Simulation summary

crystal & space group & method & remark & heat of formation [eV per atom] & expt. \\
\hline
NbRuAl & #63 & MACE-MPA-0 (machine-learned potential) & - & -0.42 & - \\
RuIrNi$_{2}$Si$_{8}$ & #123 & PBEsol & - & -0.48 & - \\
Co$_{2}$RuSi$_{2}$ & #139 & PBEsol & - & -0.20 & - \\
SnIn$_{4}$S$_{7}$ & #164 & LDA & - & -0.63 & - \\
Ta$_{2}$WMoC$_{4}$ & #38 & HSE06 & doubtful: it includes the strain energy of another functional's geometry & -0.21 & - \\
SrCu3Ga & I4mm & PBEsol & - & -0.11 & - \\
CaZn$_{5}$S$_{4}$Te$_{2}$ & #156 & PET-MAD-S 1.6 (machine-learned potential) & - & -0.92 & - \\
NaLi$_{3}$Cu$_{4}$S$_{4}$ & #12 & PBEsol & - & -0.71 & - \\
Ca2Ga2Al2Se3S5 & P1 & r2SCAN+rVV10 & - & -1.39 & - \\
Sc$_{3}$LuO$_{6}$ & #156 & MACE-MPA-0 (machine-learned potential) & - & -3.62 & - \\
CdZn3O4 & P-4m2 & BLYP & - & -1.40 & - \\
La$_{2}$C & #123 & LDA & - & 0.18 & - \\
α-hexacelsian (BaAl$_{2}$Si$_{2}$O$_{8}$) & - & HSE06 & - & -3.15 & BaAl2Si2O8 (phase not stated): formation enthalpy -4222.1 kJ/mol (298 K) \\
NbZrCGe & P-6m2 & PBEsol & - & -0.76 & - \\
NiLi$_{3}$ & #123 & PET-OMat-S (machine-learned potential) & - & 0.05 & - \\
Zr$_{5}$CN$_{4}$ & #187 & SCAN & doubtful: it includes the strain energy of another functional's geometry & -1.34 & - \\
Lu$_{2}$B$_{3}$C & #44 & r²SCAN & - & -0.67 & - \\
In$_{2}$AlGaSe$_{4}$ & #8 & LDA & doubtful: it includes the strain energy of another functional's geometry & -0.50 & - \\
Si2STe3 & Cm & rVV10 & - & -0.12 & - \\
MgHg$_{2}$ZnTe$_{4}$ & #115 & TPSS & doubtful: it includes the strain energy of another functional's geometry & -0.38 & - \\
CuAl$_{5}$O$_{8}$ & #216 & PBEsol & - & -2.71 & - \\
SnSb$_{4}$Se$_{7}$ & #164 & r²SCAN & doubtful: it includes the strain energy of another functional's geometry & -0.29 & - \\
La$_{2}$Ni$_{2}$GeAs & #187 & PBEsol & - & -0.91 & - \\
Ca$_{2}$La$_{2}$Rh & #123 & r²SCAN & - & -0.33 & - \\
PdNi2In & P4/mmm & BLYP & - & -0.10 & - \\
HfTi$_{2}$S$_{2}$Se$_{4}$ & #156 & rVV10 & - & -1.27 & - \\
Cs$_{3}$Br$_{2}$I & #164 & PBEsol & - & -1.83 & - \\
Ir$_{3}$Ge & #140 & LDA & - & -0.11 & - \\
CsRbLi$_{2}$Br$_{4}$ & #38 & HSE06 & - & -1.84 & - \\
BeCd$_{3}$S$_{4}$ & #215 & PET-OMat-S (machine-learned potential) & - & -0.70 & - \\
HfTiSi & #129 & r²SCAN & - & -0.78 & - \\
Cu$_{2}$ZnAl$_{2}$Se$_{5}$ & #8 & r²SCAN & - & -0.76 & - \\